Calculated properties

crystal & space group & case & experiment & method & remark & result \\
\hline
Ca3Au2Zn2Sb4 & P-3m1 & - & - & GAM & - & density of states within about 0.4 eV of the Fermi energy 0.167 states/eV per atom \\
In$_{2}$PAs & Pmn2$_{1}$, #31 & (100) surface, film thickness 4.2 Å & - & r²SCAN & - & ionization potential (IP) 5.46 eV \\
MgPb2SnSe4 & C2/m & (010) surface, 4.2 Å film & - & r²SCAN & - & E$_{vac}$ − E$_{CBM}$ 2.94 eV \\
LaCN$_{2}$F & P2$_{1}$/m, #11 & (110) surface, film thickness 12.6 Å & - & rev-vdW-DF2 & doubtful: it includes the strain energy of another functional's geometry & surface energy per unit area 0.70 J/m2 \\
BiCuBa & P6$_{3}$/mmc, #194 & Sn$_{\mathrm{Bi}}$ defect, 1-in-8 replacement & - & r²SCAN & - & lattice parameter a 4.690 Å; c lattice constant 9.717 Å; average nearest-neighbor distance at the 3-coordinate dopant site 2.609 Å; change in average atomic volume -0.028 % \\
Ag$_{5}$Pt$_{2}$ & - & film, in (100) orientation,, roughly 9 Å in thickness, a {310} face of the cubic parent, outermost silver substituted with mercury & - & v2-sregTM & - & electron work function 4.89 eV \\
Zn$_{5}$Cu$_{4}$Pd & P4/mmm, #123 & (110) surface, film thickness 6.3 Å & - & r²SCAN & - & average nearest-neighbour interatomic distance 2.512 Å; shortest interatomic distance 2.466 Å \\
Cu3Sn & I4/mmm & (100) surface, 3.8 Å film & - & PBEsol & doubtful & density of states within about 0.2 eV of the Fermi energy 0.435 states/eV per atom \\
Zn$_{4}$Au$_{2}$Zr$_{3}$ & C2/m, #12 & (001) surface, film thickness 14.0 Å & - & r2SCAN+SOC & - & density of states within about 0.2 eV of the Fermi energy 0.642 states/eV per atom \\
AgPd$_{2}$Ca$_{3}$ & P4/mmm, #123 & - & - & BEEF-vdW & doubtful: it includes the strain energy of another functional's geometry & heat of formation -0.59 eV/atom \\
baddeleyite-type TiO$_{2}$ & - & Ge$_{\mathrm{O}}$ defect (3-fold site), 12.5% Ge-doped & undoped TiO2 (phase not stated): band gap 3.0 eV (bulk) & LDA & - & computed largest energy gap near the Fermi level 1.384 eV; computed occupied-unoccupied gap 0.072 eV \\
Cu$_{4}$SiGe & Imma, #74 & - & - & r²SCAN & - & mean atomic volume 13.1 Å^3/atom \\
CdBa$_{2}$P$_{2}$ & Ibam, #72 & - & - & HSE06 & - & mass density 4.866 g/cm³; average nearest-neighbour interatomic distance 2.922 Å; lattice parameter a 7.141 Å; cell length b 13.12 Å; c lattice constant 6.544 Å; average distance from P to its 2 nearest neighbors 2.687 Å \\
AlIn$_{2}$P$_{3}$ & Cm, #8 & (010) surface, film thickness 6.1 Å & - & PET-OMat-S+D3(BJ) (machine-learned potential) & - & surface energy per unit area 0.97 J/m2 \\
Zn$_{2}$SeTe & R3m, #160 & - & - & r²SCAN & - & mean atomic volume 25.6 Å^3/atom \\
Sn$_{2}$In$_{2}$AuSb & R$\bar{3}$m, #166 & (10$\bar{1}$0) surface, film thickness 9.2 Å & - & HSE06 & - & electron work function 4.28 eV \\